| Crystal | Symmetry | Case | Functional | Remark | Result |
|---|---|---|---|---|---|
| the bcc W(110) / 2 atomic planes of bcc Ta(110) / bcc W(110) junction | - | listed from the bottom up, strained by up to 2.7%, close-packed rows parallel | PBEsol | the same calculation in r2SCAN missed its lab check; an idealized interface | adhesion energy per unit area between the Ta and the upper W 6.58 J m-2 |
| gas-phase ion-pair formation e⁻ + TaCl3(OiPr) → TaCl3⁻ + OiPr⁺ (rearranged) + e⁻ | - | - | PBE0-D3(BJ)//ωB97X-D3(BJ) | not checked against measurements; a ground state's spin is unsure | E_th (thermochemical, 0 K) 8.81 eV |
| GaAs | P6_3mc, no. 186 | four-layer cubic inclusion on (0001), both faces together, repeated every 59 Å | HSE06 on r2SCAN geometries | not checked against measurements | computed energy gap E_g of the pristine crystal (no fault) 1.354 eV |
| polar dissociation of an isolated MoOCl2 molecule to MoCl2⁺ and O⁻ by electron impact | - | - | r2SCAN-D4//ωB97X-D3(BJ) | not checked against measurements | E_th (thermochemical, 0 K) 13.81 eV |
| one Ag atom on free-standing monolayer 1H-MoSe2 with two neighbouring empty Se columns | - | - | r2SCAN+rVV10 | this method missed its lab check | binding energy at the global-minimum site with respect to the free atom, positive if bound 2.62 eV; E_TS (through-sheet penetration, free atom = 0) -1.37 eV; ΔE at the most stable site vs. bulk Ag 0.54 eV; E_TS for penetration vs. bulk Ag 1.79 eV; energy relative to an adatom on the pristine sheet at its deepest site -1.78 eV; ΔE_TS for passing through the sheet (ref. adatom on pristine sheet) -0.53 eV |
| amorphous InGaZnO4 generated with a cooling rate of 3 K/ps | - | O atom (bonded to 1 In and 2 Ga; to 2 In and 1 Ga without the defect; 3.96 Å from the defect) at an O vacancy (charge +2; the missing O was bonded to 2 In, 1 Ga and 1 Zn; nearest metals Zn at 2.0 Å, In at 2.4 Å, Ga at 2.6 Å, In at 2.8 Å and Zn at 3.2 Å) | HSE06 on r2SCAN geometries | such values missed their lab check; a learned potential made the glass | electric quadrupole coupling constant C_Q of the O-17 nucleus 3.67 MHz |
| adatom-bearing Ir(111) | - | added Ir atom (originally bonded to 3 Ir) carrying 1 acac, 1.59 nm² cell | r2SCAN+rVV10 | - | Bader charge of the Ir atom 0.54 e; Σq_Bader over the ligands -0.46 e; Δz of the Ir atom (positive outward) -0.06 Å; minimum bond length of the Ir atom to the surface 2.45 Å; number of surface atoms still bonded to the Ir atom 3 |
| added oxygen atom in amorphous Ta50C25N25 | - | in one cell, at the highest saddle of the easiest endless path, with nearby atoms Ta 2.04, Ta 2.08, Ta 2.09 Å away, without zero-point energy | RPBE on rescaled r2SCAN geometries | not checked against measurements; for H in metallic glasses such barriers are mostly above the measured ones; a learned potential made the glass | energy barrier to permeation per permeating atom measured from gas-phase O2 (S = 1) -0.92 eV; E_a for diffusion 2.23 eV |
| an O vacancy in a stack of orthorhombic Hf0.5Zr0.5O2 between TiN(111) electrodes with 5.6 more O per nm² | - | 7.1 Å from the electrode's outer plane at interface 1, in the orthorhombic Hf0.5Zr0.5O2, at a site bonded to 2 Hf + 1 Zr, 6.3×10¹³ per cm² | LAK | one site in one model | Bader electrons gained by the electrode from the defect -0.39 |
| m-ZrO2 | - | zirconium self-interstitial, charge -1, spin 1/2, about C1 symmetry, nucleus: Zr with 6 O at 2.13 to 2.48 Å and 2 Zr at 2.63 to 2.67 Å, part of the defect, 2.67 Å from the atom with the most spin | DD-PBE0 on HSE06 geometries | - | atomic spin population (Voronoi partitioning) 0.220 electrons |
| interstitial H in amorphous Ga-Zn oxide (Ga:Zn = 2:1) | - | 168-atom sample no. 6 | DD-PBE0 | a learned potential made the glass; the activation energy is too high, to judge by measurements | long-range E_m from the lowest-energy site in the +1 charge state 1.42 eV |
| Mo | Im-3m | free-standing 0.22 nm thick (110) film, 1 atomic layer, 300 K, current along [001] | PBEsol on rescaled r2SCAN geometries | not checked against measurements; the relaxation wasn't fully converged; functionals differ widely on its moments | width-normalised Sharvin conductance G_Sh/W 11.1 G₀/nm; area-normalized ballistic conductance 3.89 ×10¹⁵ S/m²; ballistic conductance per area normalized to the bulk value 2.96; CRTA conductivity divided by the bulk value at identical τ 2.37 |
| CaF2 | Fm-3m, no. 225 | decohesion between adjacent (311) planes, fluorite-type structure, a corrugated cut whose sides interlock by 0.82 Å, with F outermost on both sides | r2SCAN | this cut was chosen for its relaxed work, and a flat one may break fewer bonds | unrelaxed separation energy at an opening displacement of 1.05 Å 1.261 J m-2; unrelaxed separation energy at an opening displacement of 1.4 Å 1.596 J m-2; unrelaxed separation energy at an opening displacement of 1.9 Å 1.883 J m-2; unrelaxed separation energy at an opening displacement of 2.6 Å 2.057 J m-2; unrelaxed separation energy at an opening displacement of 3.6 Å 2.132 J m-2; decohesion energy for complete rigid separation 2.147 J m-2 |
| the gas-phase dissociative ionization e⁻ + AlMe2(nBu) → AlMe2 + nBu⁺ (rearranged) + 2 e⁻ | - | - | B2GP-PLYP-D3(BJ)//ωB97X-D3(BJ) | not checked against measurements | E_th (thermochemical, 0 K) 10.32 eV |
| wurtzite Al0.67Sc0.33N doped with 8.33% La on the cation sites | - | (0001) film at 0% biaxial strain, one quasi-random Al28Sc16La4N48 cell, uniform polarization reversal through the layered hexagonal structure | r2SCAN | the same calculation in r2SCAN+rVV10 missed its lab check; real films switch at far lower fields | intrinsic coercive field for forward switching, from the steepest slope of the energy path 26.8 MV/cm; theoretical intrinsic coercivity from the steepest slope of the polarization-reversal path, backward 27.4 MV/cm |
| gas-phase EI fragmentation MoOBr2 + e⁻ → [MoBr2]⁺ + O + 2e⁻ | - | - | r2SCAN-D4//ωB97X-D3(BJ) | not checked against measurements | E_th (thermochemical, 0 K) 15.06 eV |